DFT results

* PPdSr (P2_13, no. 198): r2SCAN meta-GGA solar absorptance αs (opaque) 55 %, visible light transmittance of a 10 nm film 36 %, mean imaginary part of the interband dielectric function from 800 to 2500 nm 26